When ordered GaAs0.4Sb0.6 (space group R-3m, rhombohedral) is calculated with HSE12, the calculated band gap is 0.00 eV.
When LiCu2VSe4 (space group P-42m, tetragonal) is calculated with hybrid DFT (HSE06), the calculated band gap is 1.63 eV.
When SrPtSn2Si (space group I4mm, tetragonal) is calculated with MS1, the calculated band gap is 0.00 eV.
We ran AM05 on MgScCuP2 (space group P3m1) and found that its calculated band gap is 0.00 eV.
When NaAgBe2Sb2 (space group C2/m, monoclinic) is calculated with hybrid DFT (HSE06), the calculated band gap is 0.80 eV.
We ran DFT (r2SCAN) on Li2Sc2STe3 (space group C2) and found that its calculated band gap is 1.97 eV.
When CaScNi2As2 (space group P-3m1, trigonal) is calculated with hybrid DFT (HSE06), the calculated band gap is 0.00 eV.
When In2Ga2AlAs5 (space group R3m) is calculated with hybrid DFT (HSE06), the calculated band gap is 0.74 eV.
We ran hybrid DFT (HSE06) on PdNiInSn (space group F-43m, cubic) and found that its calculated band gap is 0.00 eV.
We ran hybrid DFT (HSE06) on ordered In0.75Al0.25P0.75As0.25 (space group Cm, monoclinic) (at the lattice parameters of In3AlP3Sb) and found that its calculated band gap is 1.19 eV.
We ran hybrid DFT (HSE06) on PtPdGeSi (space group Pmn21, orthorhombic) and found that its calculated band gap is 0.00 eV.
We ran hybrid DFT (HSE06) on Cs2BrClF4 (space group P2/m, monoclinic) and found that its calculated band gap is 5.34 eV.
When ordered Ba0.5Sr0.5SO3 (space group R-3, rhombohedral) (at the lattice parameters of BaSrSe2O6) is calculated with DFT (r2SCAN), the calculated band gap is 4.74 eV.
When Ga2AlBSb4 (space group P3m1, trigonal) (-1% equibiaxial strain in (0001)) is calculated with hybrid DFT (HSE06), the calculated band gap is 0.00 eV.
When ordered BaGa2Se1.5S0.5Te2 (space group Pm, monoclinic) is calculated with PBE0, the calculated band gap is 2.60 eV.
We ran hybrid DFT (HSE06) on PtO (space group P42/mmc) and found that its calculated band gap is 0.97 eV. When PtO (phase not stated) is measured, the band gap is 1.3 eV (anodic passive film on the metal).
When spinel magnesium orthogermanate (+1.5% [001] uniaxial strain) is calculated with hybrid DFT (HSE06), the calculated band gap is 5.20 eV. Experimentally, Mg2GeO4 (spinel, Fd-3m) has an optical gap of 5.1 eV (film, spectroscopic ellipsometry).
We ran r2SCAN+D3(BJ) on BaPbI (space group R-3m) (+1% uniaxial strain along [11-20]) and found that its calculated band gap is 0.00 eV.
When chalcopyrite copper gallium selenide (space group I-42d, tetragonal) (+1% equibiaxial strain in (100)) is calculated with HISS, the calculated band gap is 1.93 eV. In the lab, unstrained CuGaSe2 (chalcopyrite, I-42d) shows a band gap of 1.7 eV (direct).
We ran evGW@r2SCAN on KAgNaIrH6 (space group F-43m, cubic) and found that its calculated band gap is 5.07 eV.
When Ga2Si2O7 (space group C2/m) (on the lattice of In2Si2O7) is calculated with hybrid DFT (HSE06), the calculated band gap is 3.88 eV.
We ran hybrid DFT (HSE06) on Mg2AgGaSe4 (space group I-42m) and found that its calculated band gap is 2.49 eV.
We ran hybrid DFT (HSE06) on SrMg2H6 (space group P-31m, trigonal) and found that its calculated band gap is 3.99 eV.
We ran hybrid DFT (HSE06) on CsRbCaFI3 (space group Imm2, orthorhombic) and found that its calculated band gap is 4.53 eV.